First-principles data

Within harmonic transition-state theory on r2SCAN+rVV10//rev-vdW-DF2, the loss of one I atom from adsorbed MoO2I2 to the Mo(110) surface, leaving MoO2I* and I*, at an aluminum precoverage of 14.3 atoms per nm² (cell cross-section 1.12 nm^2) (remark: the same calculation in rev-vdW-DF2 missed its lab check on clean surfaces' barriers; may be too fast, as any rise to the separated fragments isn't counted) is found to have a log10 of the reaction probability per collision from the gas (300 °C) of 0.0.

Al(CH3)3* dissociation into Al(CH3)2* and CH3* on O-precovered Ru(0001) (9.8 O/nm²) (cell cross-section 1.02 nm^2) was studied in harmonic transition-state theory on RPBE//rev-vdW-DF2 (remark: any barrier to entering the layer is left out; no saddle, as the path falls straight to the products; may be too fast, as any rise to the separated fragments isn't counted), where its log10 of the reaction probability per collision from the gas (300 °C, if the layer doesn't block it) equals -9.8.

the reaction Rh(EtCp)(chd)* → Rh(chd)* + (EtCp)* on Rh(111) precovered with 10.2 H per nm² (1.57 nm² cell, chd: 1,3-cyclohexadiene) was studied in harmonic transition-state theory on RPBE//rev-vdW-DF2 (remark: any barrier to entering the layer is left out; DFT didn't follow the whole path; the saddle is mainly another motion than the bond's breaking; may be too fast, as any rise to the separated fragments isn't counted), where its log10 of the reaction probability per collision from the gas (300 °C, if the layer doesn't block it) equals -19.8.